Simulation summary

Within PET-OMat-S (machine-learned potential), Al2Ga2Ca2Se3S5 (P1, no. 1) is found to have an energy of formation of -1.15 eV/atom.
Within DFT-r2SCAN, Ce2O2Te (P-3m1, no. 164) is found to have an energy of formation of -3.15 eV/atom.
ZnNiBa2As2 (P-6m2, no. 187) was studied in optB86b-vdW (remark: doubtful: it includes the strain energy of another functional's geometry), where its energy of formation equals -0.78 eV/atom.
CaCN2 (R-3m, no. 166) was studied in PET-OMat-S (machine-learned potential), where its energy of formation equals -0.98 eV/atom. Experiment gives it a formation enthalpy of -84 kcal/mol (298 K).